Calculated properties

compound; case; method; remark; electric quadrupole coupling constant C_Q of the O-17 nucleus [MHz]; quadrupolar asymmetry
amorphous multicomponent oxide with In, Ga and Zn cations in a mole ratio of 2:1:1; "O atom (bonded to 2 In, 1 Ga and 1 Zn; 3.51 Å from the defect) at an O vacancy (charge 0; the missing O was bonded to 3 In and 1 Zn; nearest metals Zn at 1.7 Å, In at 2.1 Å, In at 2.1 Å, In at 2.6 Å and In at 3.5 Å)"; DFT-r2SCAN; "such values missed their lab check; a learned potential made the glass"; 3.32; 0.54